Computed values

When the reaction O-H* + Ru(EtCp)2 → O-Ru(EtCp)* + EtCpH (Ru(EtCp)2 = bis(ethylcyclopentadienyl)ruthenium) at a full inhibitor layer of butylphosphonic acid (bound by BuPO3H2 + OH* → PC4H10O3* + H2O; 3.4 per nm²) on amorphous SiO₂ surface bearing 4.1 OH groups per nm² (1.45 nm² slab cell, gas phase at 10 Pa) is calculated with transition-state theory on HSE06-D3(BJ)//r2SCAN+rVV10 (remark: not checked against measurements; from a constrained structure, not a true saddle; one patch of a glass that a learned potential made; the final products' energy is unknown; the slab has a lower form; with estimated vibrations), the common logarithm of the net per-site reaction rate in s⁻¹ at 150 °C, competition from other reactions ignored is -91.1, the common logarithm of the net per-site reaction rate in s⁻¹ at 250 °C, competition from other reactions ignored is -74.3 and the common logarithm of the net per-site reaction rate in s⁻¹ at 350 °C, competition from other reactions ignored is -62.9.

When the reaction HfCp2Me2 → Hf(C5H5)2Me* + Me* (HfCp2Me2 = bis(cyclopentadienyl)dimethylhafnium) at a full inhibitor layer of (dimethylamino)trimethylsilane (bound by SiMe3(NMe2) → SiC5H14N* + ½ H2; 2.0 per nm²), less one molecule per cell, on bare W(110) surface (1.48 nm² slab cell, gas phase at 10 Pa) is calculated with transition-state theory on optB88-vdW//r2SCAN+rVV10 (remark: not checked against measurements; the product can fall back, so it assumes a further step that takes 1 s; with estimated vibrations), the common logarithm of the net per-site reaction rate in s⁻¹ at 150 °C, competition from other reactions ignored is 4.1, the common logarithm of the net per-site reaction rate in s⁻¹ at 250 °C, competition from other reactions ignored is 1.0 and the common logarithm of the net per-site reaction rate in s⁻¹ at 350 °C, competition from other reactions ignored is -1.8.

When the reaction ethanedithiol → C2H5S2* + H* (by S-H scission; ethanedithiol = 1,2-ethanedithiol) on amorphous Al₂O₃ surface bearing 7.2 OH groups per nm² (1.11 nm² slab cell, gas phase at 10 Pa) is calculated with transition-state theory on ωB97M-V//r2SCAN+rVV10 (remark: r2SCAN+rVV10 missed its lab check on sticking probabilities; one patch of a glass that a learned potential made; the product can fall back, so it assumes a further step that takes 1 s; the slab has a lower form; with estimated vibrations), the common logarithm of the net per-site reaction rate in s⁻¹ at 150 °C, competition from other reactions ignored is -6.7, the common logarithm of the net per-site reaction rate in s⁻¹ at 250 °C, competition from other reactions ignored is -8.4, the common logarithm of the net per-site reaction rate in s⁻¹ at 350 °C, competition from other reactions ignored is -9.5 and the common logarithm of the net per-site reaction rate in s⁻¹ at 450 °C, competition from other reactions ignored is -10.4.

We ran transition-state theory on optB88-vdW//r2SCAN+rVV10 on the reaction [C2H3O2]* + Ru(tmm)(CO)3 → [C2H3O2]Ru(tmm)(CO)2* + CO (Ru(tmm)(CO)3 = tricarbonyl(trimethylenemethane)ruthenium) at a full inhibitor layer of acetic acid (bound by AcOH + NH2* → C2H3O2* + NH3; 4.3 per nm²), less one molecule per cell, on a-Si₃N₄ surface bearing 4.3 NH₂ groups and 4.3 NH groups per nm² (1.16 nm² slab cell, gas phase at 10 Pa) (remark: not checked against measurements; an unconfirmed saddle; its edge-sharing tetrahedra may be unusually reactive; one patch of a glass that a learned potential made; the slab has a lower form; with estimated vibrations) and found that its common logarithm of the net per-site reaction rate in s⁻¹ at 150 °C, competition from other reactions ignored is -10.6, its common logarithm of the net per-site reaction rate in s⁻¹ at 250 °C, competition from other reactions ignored is -8.6 and its common logarithm of the net per-site reaction rate in s⁻¹ at 350 °C, competition from other reactions ignored is -7.2.

When the reaction HfCl4 → HfCl3* + Cl* at a full inhibitor layer of methanesulfonic acid (bound by MeSO3H → CH3SO3* + ½ H2; 5.7 per nm²), less one molecule per cell, on bare Ru(0001) surface (1.57 nm² slab cell, gas phase at 10 Pa) is calculated with transition-state theory on r2SCAN+rVV10 (remark: not checked against measurements; a lower path may exist; a product has no bond to the surface, and might desorb; from a constrained structure, not a true saddle; includes a rearrangement of the surface; the inhibitors move aside, over an unknown barrier; the product can fall back, so it assumes a further step that takes 1 s; the top may be a constrained point on the way into the layer; with estimated vibrations), the common logarithm of the net per-site reaction rate in s⁻¹ at 150 °C, competition from other reactions ignored is -3.0, the common logarithm of the net per-site reaction rate in s⁻¹ at 250 °C, competition from other reactions ignored is -2.8 and the common logarithm of the net per-site reaction rate in s⁻¹ at 350 °C, competition from other reactions ignored is -4.3.

We ran transition-state theory on optB88-vdW//r2SCAN+rVV10 on the reaction O-H* + HfCl4 → O-HfCl3* + HCl at a full inhibitor layer of pyrrole (bound by pyrrole + OH* → C4H4N* + H2O; 3.3 per nm²), less one molecule per cell, on amorphous HfO₂ surface bearing 6.7 OH groups per nm² (1.19 nm² slab cell, gas phase at 10 Pa) (remark: not checked against measurements; one patch of a glass that a learned potential made; with estimated vibrations) and found that its common logarithm of the net per-site reaction rate in s⁻¹ at 150 °C, competition from other reactions ignored is -2.7, its common logarithm of the net per-site reaction rate in s⁻¹ at 250 °C, competition from other reactions ignored is 0.3 and its common logarithm of the net per-site reaction rate in s⁻¹ at 350 °C, competition from other reactions ignored is 2.3.

We ran transition-state theory on optB88-vdW//r2SCAN+rVV10 on the reaction HexSH → C6H13* + S* + H* (in which further bonds part too; HexSH = hexanethiol) on bare Mo(110) surface (1.12 nm² slab cell, gas phase at 10 Pa) (remark: r2SCAN+rVV10 missed its lab check on sticking probabilities; crowded by its periodic images; other bonds change too; with estimated vibrations) and found that its common logarithm of the net per-site reaction rate in s⁻¹ at 150 °C, competition from other reactions ignored is 3.0, its common logarithm of the net per-site reaction rate in s⁻¹ at 250 °C, competition from other reactions ignored is 4.2, its common logarithm of the net per-site reaction rate in s⁻¹ at 350 °C, competition from other reactions ignored is 4.3 and its common logarithm of the net per-site reaction rate in s⁻¹ at 450 °C, competition from other reactions ignored is 4.3.

When the reaction Ru(EtCp)(dmpd) → Ru(EtCp)* + dmpd* (Ru(EtCp)(dmpd) = (2,4-dimethylpentadienyl)(ethylcyclopentadienyl)ruthenium) at a full inhibitor layer of ethanol (bound by EtOH → C2H5O* + ½ H2; 6.7 per nm²) on bare TiN(100) surface (1.78 nm² slab cell, gas phase at 10 Pa) is calculated with transition-state theory on rev-vdW-DF2//r2SCAN+rVV10 (remark: not checked against measurements; a surface atom is drawn up, over an unknown barrier; from a constrained structure, not a true saddle; the final products' energy is unknown; with estimated vibrations), the common logarithm of the net per-site reaction rate in s⁻¹ at 150 °C, competition from other reactions ignored is -86.5, the common logarithm of the net per-site reaction rate in s⁻¹ at 250 °C, competition from other reactions ignored is -70.2 and the common logarithm of the net per-site reaction rate in s⁻¹ at 350 °C, competition from other reactions ignored is -59.2.